1. rhombohedral AgIn5SeS7 [R3m]: HSE06 density 4.994 g/cm3, avg. NN distance r_NN 2.543 Å, a 7.732 Å, length of lattice vector c 18.98 Å, mean distance between the In site and its first-shell neighbors 2.632 Å
2. monoclinic Sn2ZrS4Se2 [C2/m]: HSE06+D3 density 4.645 g/cm3, avg. NN distance r_NN 2.591 Å, a 19.24 Å, cell length b 3.694 Å, length of lattice vector c 6.188 Å, conventional unit cell angle β 91.43 °
3. tetragonal SnInCu2Ag2Sc2 [P-4m2]: r2SCAN density 7.795 g/cm3, avg. NN distance r_NN 2.840 Å, average Sn-site bond length (8 nearest neighbors) 2.855 Å
4. monoclinic In2CaSiO6 [Cc]: HSE06 density 4.972 g/cm3, avg. NN distance r_NN 1.891 Å, a 10.76 Å, cell length b 9.178 Å, length of lattice vector c 5.590 Å, conventional unit cell angle β 107.7 °
5. tetragonal VZnCu2S4 [I-4]: r2SCAN density 4.184 g/cm3, avg. NN distance r_NN 2.270 Å, a 5.303 Å, length of lattice vector c 10.49 Å, average V-site bond length (4 nearest neighbors) 2.251 Å
6. tetragonal SnAlMo4 [I422]: r2SCAN density 8.660 g/cm3, avg. NN distance r_NN 2.452 Å, a 6.252 Å, length of lattice vector c 5.195 Å, average Mo-site bond length (5 nearest neighbors) 2.683 Å
7. Mn3Co3Al5Ge [Cmm2]: r2SCAN density 6.073 g/cm3, avg. NN distance r_NN 2.483 Å, a 3.930 Å, cell length b 11.79 Å, length of lattice vector c 6.478 Å, average Mn-site bond length (14 nearest neighbors) 2.773 Å
8. triclinic C11H20N2S3 [P1]: rVV10 density 1.310 g/cm3, avg. NN distance r_NN 1.181 Å, a 6.071 Å, cell length b 7.769 Å, length of lattice vector c 8.025 Å, mean distance between the S site and its first-shell neighbors 1.680 Å